Formula; Space group; System; measured; Method; Remark; Average electron effective mass [m_0]
antifluorite lithium selenide; -; -; -; PBEsol; -; 0.37
Sn3Si5; No. 215; -; -; LAK; doubtful; 0.20
silicon carbide; No. 156; 7.5 GPa; SiC (phase not stated) at ambient pressure: electron mass 0.6 m_e; mBJ; -; 0.39
CdPbF4; No. 123; -; -; PBEsol; -; 0.47
B1 calcium sulfide; -; -1.2% axial strain in the [001] direction; -; PBE; doubtful; 0.42
Rb2NaRhF6; No. 225; -; -; vdW-DF-cx; -; 1.95
scheelite-type strontium tungstate; -; -; -; r²SCAN; -; 3.17
NaLi3Br4; No. 221; -; -; PBE+D3(BJ); -; 0.33
Al3P2Sb; No. 119; +1.6% equibiaxial strain in (001), other strain components zero; -; PBE+D3; doubtful; 0.25
CaMg2As2; P-3m1; -; -; PBEsol+D3(BJ); -; 0.34
ScInAlN3; No. 156; -; -; PBEsol; -; 0.53
zinc-blende cadmium sulphide; No. 216; biaxial ε∥ = -3.6%, (001) plane; unstrained CdS (phase not stated): electron mass 0.21 m_e (averaged effective mass); revTPSS; -; 0.13